When Zn substituting for Mn in MnFe2Al [Fm-3m] (1 in 8) is calculated with rev-vdW-DF2 (remark: not the ground state), the electronic density of states near the Fermi level (within about 0.4 eV) is 1.560 states/eV per atom, the degree of spin polarisation around EF is 3.16 %, the total magnetization of the cell is 38.08 Bohr magnetons and the largest local magnetic moment (spin contribution) is 2.269 Bohr magnetons.